DFT results

Compound	Symmetry	Functional	Largest shear thickness coupling k2 [%]	Largest clamped film e31f [C/m²]	Largest harvesting figure [GPa]
La₃Y₁₃O₂₄	P1	r²SCAN	0.1	0.07	0.04
orthorhombic FeGaO₃	-	r²SCAN+U and HSE06	1.5	0.72	3.5
IrPS	P2₁3	r²SCAN	0.0	0.10	0.08
Ag2MnSnS4	Pmn21	r²SCAN and PBEsol+U	4.1	0.39	1.7
Zn2OS	I-42d	r²SCAN	3.5	0.43	2.2
wurtz-kesterite Li₂ZnSnSe₄	-	r²SCAN	1.1	0.17	0.4
YCuS2	P212121	r²SCAN	0.5	0.29	0.55
Sr₂MgBiP	Cmc2₁	r²SCAN+rVV10 and r²SCAN	5.7	0.60	2.4